First-principles data

Crystal  Symmetry  Theory  Result
manganese iron silicide (MnFeSi)  #156  r²SCAN  formation energy from the elements -0.22 eV atom⁻¹
C$_4$H$_{12}$Cl$_4$S$_2$Sn  #14  r2SCAN+rVV10 shifted to the HSE06 gap  n(589 nm) at 31° from c 1.78; index of refraction at 589 nm along a principal axis tilted 59° from a 1.84; n$_b$(589 nm) 1.85
TlCuMnTeSe2  P21/m  r²SCAN  E$_F$-referenced center of mass of the occupied Mn 3d partial DOS -3.42 eV; 5s-projected electron count per Te site in the occupied bands 1.8; E$_F$-referenced center of mass of the occupied Te 5s partial DOS -11.15 eV; 5p-projected electron count per Te site in the occupied bands 4.5; E$_F$-referenced center of mass of the occupied Te 5p partial DOS -2.53 eV; 4p-projected electron count per Se site in the occupied bands 4.7
Y$_2$NiIr$_2$ intermetallic  #71  r²SCAN  closest Ni–Ir contact distance 2.53 Å; closest Y–Ir contact distance 2.85 Å
sodium neptunium zirconium sulfide (Na$_3$Np$_2$ZrS$_6$)  #12  r²SCAN  magnitude of the Np spin magnetic moment with spin-orbit coupling 3.50 μB; magnitude of the Zr spin magnetic moment with spin-orbit coupling 0.40 μB
sodium thallium plutonium fluoride (Na$_2$TlPuF$_6$)  #146  r2SCAN shifted to the HSE06 gap  static refractive index n(0) 1.55; ε$_∞$ 2.41; optical constant n at 589 nm 1.57; long-wavelength birefringence 0.009; birefringence Δn at 589 nm 0.009; Abbe number 55
KMg$_3$AlSi$_3$O$_{10}$(OH)$_2$  #1  r²SCAN  electron band mass 0.56 m_e
hafnium tantalum germanide (Hf$_3$Ta$_2$Ge$_3$)  #193  r²SCAN  average net Bader charge per Hf atom 1.25 e; average net Bader charge per Ta atom 0.59 e; average net Bader charge per Ge atom -1.64 e
platinum antimonide (Pt$_5$Sb$_2$)  #63  r²SCAN  reflectivity at 450 nm 54 %; reflectivity at 550 nm 56 %; reflectivity at 633 nm 59 %; reflectivity at 650 nm 60 %
LiCo(SeO$_4$)$_2$  #12  r2SCAN+U  electron density-of-states effective mass 9.5 m_e; N$_c$ at 300 K 7.4e+20 cm^-3; energy separation to the next conduction band of the same spin 0.31 eV; hole effective mass m$_p$* 3.7 m_e; m$_h$* (DOS) 8.1 m_e; valence band effective density of states N$_v$ at 300 K 5.8e+20 cm^-3
PbZnCo2F8  P2/m  HSE06  calculated energy gap 4.98 eV
lanthanum iridium antimonide (LaIrSb)  #62  r²SCAN  reflectivity at 450 nm 45 %; reflectivity at 550 nm 39 %; reflectivity at 633 nm 41 %; reflectivity at 650 nm 42 %
LaY2ZrN4  P2/m  r²SCAN  free-carrier plasma frequency 4.58 eV; root-mean-square Fermi velocity 8.53 ×10⁵ m/s; resistivity–mean free path product (ρλ) 20.1 ×10⁻¹⁶ Ω m²; ħω_p,min 4.37 eV; largest principal plasma frequency 4.71 eV; ρ$_{0λ}$ along the best axis 19.3 ×10⁻¹⁶ Ω m²
MgZrRh$_2$ intermetallic  #225  r²SCAN  atomic volume 16.1 Å³/atom
MgZrSn intermetallic  #62  r²SCAN  volume-normalised absorption cross-section of a small spherical particle in water over 400–700 nm 13 μm²/μm³; volume-normalised absorption cross-section of a small spherical particle in water over 700–1350 nm 5.2 μm²/μm³
strontium bismuth copper oxide (SrBi$_4$Cu$_3$O$_{12}$)  #204  r²SCAN  formation energy from the elements -1.17 eV atom⁻¹
HfVCr4  F-43m  r²SCAN  d$_{NN}$(Cr–Cr) 2.42 Å; closest Hf–Cr contact distance 2.85 Å; closest V–Cr contact distance 2.85 Å
Sc5MgZr2  P-1  r²SCAN  maximum ρλ over the transport axes 63.3 ×10⁻¹⁶ Ω m²
rubidium scandium chromium oxide (RbScCr$_2$O$_8$)  #12  HSE06  calculated energy gap 3.80 eV
cesium copper technetium oxide (CsCuTc$_2$O$_8$)  #147  r²SCAN  in-plane (ab) electron effective mass 2.4 m_e; electron effective mass along the c axis 3.4 m_e
Y$_3$Mg$_3$ZnGa$_2$ intermetallic  #189  r²SCAN  4d-projected electron count per Y site in the occupied bands 2.3; E$_F$-referenced center of mass of the occupied Y 4d partial DOS -1.52 eV; 3d-projected electron count per Zn site in the occupied bands 10; E$_F$-referenced center of mass of the occupied Zn 3d partial DOS -7.27 eV; 4s-projected electron count per Ga site in the occupied bands 1.3; E$_F$-referenced center of mass of the occupied Ga 4s partial DOS -6.15 eV
europium niobium oxide (Eu$_3$NbO$_7$)  #2  r2SCAN shifted to the HSE06 gap  refractive index at 589 nm for light polarized along c 2.12; index of refraction at 589 nm along a principal axis tilted 34° from a 2.15; refractive index at 589 nm for light polarized at 31° to b 2.33
Si2H2S3  P-421c  r2SCAN+rVV10 shifted to the HSE06 gap  threshold energy for direct absorption of 1 per micrometer 4.60 eV; calculated onset–gap separation (E$_{onset}$ − E$_{gap}$) 0.36 eV; threshold energy for direct absorption of 10 per micrometer 4.80 eV; direct absorption coefficient at 589 nm 0.00 per μm; theoretical maximum power conversion efficiency of a 0.5 μm thick solar cell from direct absorption 0.0 %
calcium ruthenium nitride (Ca$_6$RuN$_5$)  #63  r2SCAN shifted to the HSE06 gap  static refractive index n(0) 2.43; ε$_∞$ 5.91; optical constant n at 589 nm 2.45; long-wavelength birefringence 0.149; birefringence Δn at 589 nm 0.027; threshold energy for direct absorption of 1 per micrometer 1.50 eV
ordered Zr$_{0.5}$Ti$_{1.5}$Rh  #99  r²SCAN  average atomic basin volume of zirconium from Bader analysis 17.5 Å³; average atomic basin volume of titanium from Bader analysis 12.1 Å³; average atomic basin volume of rhodium from Bader analysis 21.5 Å³
TaPdAu intermetallic  #44  r²SCAN  elastic constant C$_{11}$ 290 GPa; elastic constant C$_{12}$ 212 GPa; elastic constant C$_{13}$ 125 GPa; elastic constant C$_{22}$ 297 GPa; elastic constant C$_{23}$ 174 GPa; elastic constant C$_{33}$ 376 GPa
C6H6F4N2O3  P21  r2SCAN+rVV10  electron band mass 5.40 m_e
C20H32CoN10O8  P-1  r2SCAN+rVV10  local magnetic moment on Co 2.58 μB
copper beryllium gallium sulfide (CuBe$_2$GaS$_4$)  #121  r²SCAN  pressure coefficient of the band gap dE_g/dP 1.1 meV/GPa; calculated derivative of the band gap with respect to ln V -0.10 eV; modulus of hydrostatic compression 92.4 GPa
yttrium actinium copper germanide (YAcCu$_2$Ge$_2$)  #164  r²SCAN  wavelength of the dip in R(λ) 410 nm; reflectance R(λ$_{dip}$) 36 %
AuGeTe  #14  r2SCAN+rVV10  reflectivity at 450 nm 53 %; reflectivity at 550 nm 53 %; reflectivity at 633 nm 51 %; reflectivity at 650 nm 51 %
potassium vanadium oxide (KV$_6$O$_{11}$)  #4  r2SCAN+U  electron band mass 6.80 m_e